rocksalt Al0.67Sc0.33N co-doped with 4.17% Zn on the cation sublattice and 4.17% O on the anion sublattice, stress-free, one quasi-random Al30Sc16Zn2N46O2 cell | r2SCAN (remark: the same calculation in HSE06 missed its lab check) | theoretical VBM–CBM gap (counting any defect levels): 1.76 eV
a-In–Ga–Zn–O with cation ratio In:Ga:Zn = 3:1:2, O atom (bonded to 3 In and 1 Zn; 3.41 Å from the defect) at an O vacancy (charge +2; the missing O was bonded to 1 In, 1 Ga and 1 Zn; nearest metals Zn at 1.8 Å, Ga at 2.0 Å, In at 2.6 Å, In at 3.3 Å and In at 3.4 Å) | LAK on r²SCAN geometries (remark: such values missed their lab check; a learned potential made the glass; the structure isn't a minimum in HSE06) | NQCC C_Q for ¹⁷O: 3.86 MHz
4H-carborundum, O interstitial next to a Mg atom occupying a Si lattice site (O_i–Mg_Si), 4H polytype, charge -1, spin 1/2, on the quasi-cubic site of Si, about Cs symmetry, nucleus: Si with 1 O at 1.63 Å and 3 C at 1.84 to 1.85 Å, 2.63 Å from the atom with the most spin | DD-PBE0 on HSE06 geometries | Voronoi spin population of the atom: 0.015 electrons
CO2 over fluorinated c-Y2O3(111) (bixbyite, 3.1 F_br per nm²), coverage 0.52 per nm², intact | r²SCAN+rVV10 | surface distortion energy: 0.78 eV | molecular deformation energy on adsorption: 2.30 eV | interaction energy (E_int) of the distorted fragments, adsorbate and surface: -4.43 eV | E_c^nl contribution to E_ads: -0.21 eV | ΔE_ZPE on adsorption: 0.06 eV | highest harmonic wavenumber of the adsorbate: 1681 cm-1